Calculated properties

Formula & System & Functional & Remark & Result \\
\hline
gaseous NbO(NH2) & name: amidooxoniobium & binary-encounter-Bethe (BEB) theory on G0W0 levels//ωB97X-D3(BJ) & not checked against measurements & total electron impact ionisation cross-section at 8 eV 0.188 Å²; total electron impact ionisation cross-section at 10 eV 0.739 Å²; total electron impact ionisation cross-section at 12 eV 1.45 Å²; total electron impact ionisation cross-section at 15 eV 2.95 Å²; total electron impact ionisation cross-section at 20 eV 5.15 Å²; total electron impact ionisation cross-section at 30 eV 7.83 Å² \\
amorphous In-Ga oxide (In:Ga = 1:5) & Ga atom (bonded to 5 O; to 4 O without the defect; 2.90 Å from the defect) at interstitial H (charge -1; as a hydroxyl; nearest metals Ga at 2.6 Å, In at 2.7 Å, Ga at 2.8 Å, Ga at 2.9 Å and Ga at 3.2 Å) & r2SCAN meta-GGA & not checked against measurements; a learned potential made the glass; metals trap two of the electrons, and in HSE06 such forms are almost never as stable as charge +1; includes a lasting rearrangement of the glass; without the cell's charged background, about 0.2 eV higher per unit of positive charge; with the core hole its sign may differ & initial-state Ga 1s binding energy relative to the average for gallium in the defect-free film -0.01 eV; Ga 1s binding energy shift in the initial-state approximation, relative to the same atom without the defect -0.04 eV \\